monoclinic Sn2HfSiO8 [C2/m, No. 12] / LDA / volume 11 Å³ per atom